DFT (r2SCAN) predicts that NaBiRu₂O₆ (P4/mmm, #123) has an average DOS within approximately ±0.2 eV of the Fermi level of 0.469 states/eV per atom.

DFT-PBEsol predicts that Ti2SiGe (P2/m) (-1.5% biaxial strain in the (001) plane) has an average DOS within approximately ±0.2 eV of the Fermi level of 0.562 states/eV per atom, an energy difference ΔE with respect to the unstrained lattice of 5.815 meV per atom and an average in-plane stress (tensile positive) of -3.996 GPa.

DFT (r2SCAN) gives WMo (Ama2, #40) (under uniaxial strain of -1.2% in the [010] direction) (remark: doubtful) an average DOS within approximately ±0.2 eV of the Fermi level of 0.381 states/eV per atom.

DFT-PBEsol gives Ta₃Ge₂Si₄ (Fmm2, #42) (at the lattice parameters of W₃Ge₂Si₄) an average DOS within approximately ±0.2 eV of the Fermi level of 0.261 states/eV per atom.

GFN1-xTB (tight binding) predicts that SnGe₇Si₂ (R3m, #160) (biaxial ε∥ = +0.75%, (0001) plane) has an average DOS within approximately ±0.2 eV of the Fermi level of 0.063 states/eV per atom, an energy difference ΔE with respect to the unstrained lattice of 1.053 meV per atom and an average in-plane stress (tensile positive) of 0.921 GPa.

DFT (r2SCAN) predicts that In (P6₃/mmc, #194) has an average DOS within approximately ±0.2 eV of the Fermi level of 0.393 states/eV per atom.

DFT (LDA) gives γ′-NbCo₃ an average DOS within approximately ±0.2 eV of the Fermi level of 1.074 states/eV per atom and a mean Fermi velocity ⟨vF⟩ of 2.517 10⁵ m/s.

DFT-PBEsol predicts that ZrMoS₅ (Pm, #6) (remark: doubtful: the cell's symmetry or starting geometry may have kept it from a lower structure) has an average DOS within approximately ±0.2 eV of the Fermi level of 0.394 states/eV per atom.

DFT-PBE predicts that PtCoPd (I4mm, #107) (at the lattice parameters of FeCoPd) has an average DOS within approximately ±0.2 eV of the Fermi level of 1.203 states/eV per atom, a mean Fermi velocity ⟨vF⟩ of 2.974 10⁵ m/s, a spin polarization near the Fermi level of -59.00 % and a highest spin moment of any atom of 1.968 μB.

DFT-PBE gives half-Heusler MgCuSb (biaxial ε∥ = -0.75%, (001) plane) an average DOS within approximately ±0.2 eV of the Fermi level of 0.150 states/eV per atom, a mean Fermi velocity ⟨vF⟩ of 6.550 10⁵ m/s, an energy difference ΔE with respect to the unstrained lattice of 0.915 meV per atom and an average in-plane stress (tensile positive) of -0.826 GPa.

DFT-PBE gives Zr₃MoSi₄ (Pm, #6) an average DOS within approximately ±0.2 eV of the Fermi level of 0.575 states/eV per atom.

DFT-PBE gives ZrTaSiGe (Pm) an average DOS within approximately ±0.2 eV of the Fermi level of 0.475 states/eV per atom.